Simulation summary

Hf2PdN in R3m by DFT (r2SCAN) → formation energy -1.17 eV/atom
AlGa2N2As in Imm2 by DFT (r2SCAN) → formation energy -0.55 eV/atom
Na8SF6 in R-3 by hybrid DFT (HSE06) → formation energy -2.38 eV/atom
AlSe in P63/mmc by PET-OMAD-S (machine-learned potential) (remark: doubtful: it includes the strain energy of another functional's geometry) → formation energy -0.34 eV/atom